Calculated properties

According to DFT-HSE06, near-interfacial V_O defect containing 2 added F atoms, a-La2O3 on a-HfO2 (a-HfO2 side of interface 1, d = 0.5 Å) (remark: one site in one model; a lower structure may be missing; includes a wider rearrangement of the stack; not checked against measurements) has a dissociation energy into 2 separate interstitial F atoms 5.8 Å into amorphous HfO2 (positive if bound), Fermi level at midgap in amorphous La2O3 of 3.64 eV.